First-principles data

crystal & symmetry & case & method & remark & result \\
\hline
InGa$_{5}$As$_{6}$(10-10) surface & P31m, No. 157 & 12.1 Å film & HSE06@PBE & - & computed minimum direct band gap 1.784 eV \\
Pt$_{3}$LiPd & P2/m, No. 10 & - & LAK & doubtful: it includes the strain energy of another functional's geometry & formation energy -0.29 eV/atom \\
CuPt-ordered Ga$_{0.5}$Al$_{0.5}$As(11-20) surface & - & 8.1 Å film & LDA & - & VBM depth below vacuum 5.38 eV \\
TiTaSi$_{4}$ & Amm2, No. 38 & - & PBEsol & - & mean atomic volume 14.2 Å³/atom \\
W2S3O3 & Fmmm & - & PBEsol & doubtful: the cell and its end members may not have kept one structure & energy relative to the composition-weighted average of WO$_{3}$ and WS$_{3}$ in their Pm-3m forms 67.03 meV atom⁻¹ \\
TeSe & P3$_{2}$21, No. 154 & neutral Cu interstitial defect (Cu$_{i}$), 24-atom cell, Se-rich & r2SCAN+rVV10 & doubtful: it includes the strain energy of another functional's geometry & formation enthalpy 1.22 eV \\
Y$_{2}$BiO$_{2}$ & I4/mmm, No. 139 & S-for-O substitution (SO), 25% S & r2SCAN+SOC & - & density of states within about 0.4 eV of the Fermi energy 0.178 states/eV per atom \\
BaMn$_{2}$Sb$_{2}$ & I4/mmm, No. 139 & neutral Ba vacancy (VBa), 25-atom cell & PBEsol & - & computed energy separation between the highest filled and lowest empty states 0.000 eV \\
ordered Zn$_{0.5}$Cd$_{0.5}$TiO$_{3}$ & R3, No. 146 & - & PBEsol & - & mean atomic volume 11.0 Å³/atom \\
CoNiCu & P3m1 & Mn substituting for Cu, 25% Mn & LDA & - & density of states within about 0.4 eV of the Fermi energy 1.179 states/eV per atom; spin polarization ratio near the Fermi energy -43.53 %; net μ$_{spin}$ per cell 11.2 μ_B; largest single-site spin moment (m$_{max}$) 2.937 μ_B \\
ordered W$_{0.75}$Mo$_{0.25}$Si$_{2}$ & Cmmm, No. 65 & neutral antisite Mo on the W sublattice (MoW) (site 1 of 2), 36-atom cell & PBE & - & density of states within about 0.4 eV of the Fermi energy 0.134 states/eV per atom \\
Pb4S2SeTe & R3m & (11-20) surface, 11.0 Å film & r²SCAN & - & VBM depth below vacuum 4.80 eV \\